DFT results

Pca2₁ ZrO2 with 12.5% B on cation sites, compensated by vacancies on 3.12% of O sites, stress-free, one quasi-random Zr28B4O62 cell, uniform polarization reversal with oxygen crossing the cation planes, through Pbcm by r2SCAN+rVV10 (remark: not checked against measurements; the polar phase is strongly distorted) → switching barrier E_b 211.8 meV per formula unit, energy difference between the reversed and initial states at fixed dopant positions -4.6 meV per formula unit, P_sp (half the switching charge along c) 79.4 μC cm⁻²
Zr-doped o-HfO2 (Pca2₁) at 50% of the cation sites, with the dopants layered in successive adjacent cation planes perpendicular to b, stress-free, Hf16Zr16O64 cell, uniform polarization reversal through the tetragonal structure by HSE06 on r2SCAN+rVV10 geometries (remark: not checked against measurements) → switching barrier E_b 59.5 meV per formula unit
Pca2₁ HfO2 with 6.25% Mn on cation sites, compensated by vacancies on 3.12% of O sites, stress-free, one quasi-random Hf30Mn2O62 cell, uniform polarization reversal with oxygen crossing the cation planes, through Pbcm by LDA (remark: not checked against measurements) → switching barrier E_b 147.5 meV per formula unit, energy difference between the reversed and initial states at fixed dopant positions 0.1 meV per formula unit, P_sp (half the switching charge along c) 64.9 μC cm⁻²
polar orthorhombic (Pca21) HfO2 with Sb on 18.8% of the cation sites and compensating vacancies on 4.69% of the O sites, stress-free, one quasi-random Hf26Sb6O61 cell, uniform polarization reversal with the polar and spacer layers swapping roles by r2SCAN+rVV10 (remark: not checked against measurements; another path to the same state is lower) → switching barrier E_b 60.6 meV per formula unit
polar orthorhombic (Pca21) Hf0.5Zr0.5O2 with Ca on 3.12% of the cation sites and compensating vacancies on 1.56% of the O sites, (001) film at 0% biaxial strain, one quasi-random Zr16Hf15CaO63 cell, uniform polarization reversal with oxygen crossing the cation planes, through Pbcm by HSE06 on r2SCAN+rVV10 geometries (remark: not checked against measurements) → switching barrier E_b 181.4 meV per formula unit
In,Nb-codoped polar orthorhombic Hf0.5Zr0.5O2 (Pca2₁) with 12.5% In and 12.5% Nb on the cation sites, stress-free, one quasi-random Hf12Zr12In4Nb4O64 cell, uniform polarization reversal with oxygen crossing the cation planes, through Pbcm by PBEsol (remark: not checked against measurements) → switching barrier E_b 132.9 meV per formula unit, energy difference between the reversed and initial states at fixed dopant positions 2.6 meV per formula unit, P_sp (half the switching charge along c) 67.7 μC cm⁻²
wurtzite ZnO with Cd on 33.3% of the cation sites, stress-free, one quasi-random Zn32Cd16O48 cell, lowest unconstrained path found for polarization reversal in 48 formula units by LDA (remark: not checked against measurements) → switching barrier E_b 56.6 meV per formula unit
wurtzite AlN with B on 4.17% of the cation sites, stress-free, one quasi-random Al46B2N48 cell, uniform polarization reversal through the layered hexagonal structure by HSE06 on r2SCAN+rVV10 geometries (remark: not checked against measurements) → switching barrier E_b 255.1 meV per formula unit